Simulation summary

PBEsol (partly with r2SCAN force constants) + T-matrix and Boltzmann transport gives P_N in β-silicon nitride (space group P6₃/m) (6h N site, charge -2, P relaxed off-centre, no free-carrier scattering, 1×10²⁰ cm⁻³, direction-averaged) (remark: the same calculation in r2SCAN missed its lab check on dopants that give free carriers; the defect's scattering is probably a little low; this method makes the pure crystal's conductivity far too high) an additional thermal resistivity at 300 K of 8.8 m K/kW.

PBEsol (partly with r2SCAN force constants) + T-matrix and Boltzmann transport predicts that Nb_In in ZnInGaO₄ (indium gallium zinc oxide) (space group R3m) (ordered structure, charge state +2, phonon-carrier scattering neglected, defect concentration 1×10²⁰ cm⁻³, directionally averaged) (remark: the same calculation in r2SCAN missed its lab check on dopants that give free carriers; the defect's scattering is probably a little low; the change in the bonds probably reaches beyond the atoms calculated; the real, disordered material conducts heat much less well; probably a little high, from the phonon mesh) has an additional thermal resistivity at 300 K of 11 m K/kW.